{"formula": "Ti3SiC2", "sg": "P63/mmc", "case": "Al migration by the vacancy mechanism, on Si's site, paired with a vacancy of Si", "xc": "r2SCAN", "remark": "this method missed its lab check", "Q at fixed vacancy concentration [eV]": 1.06}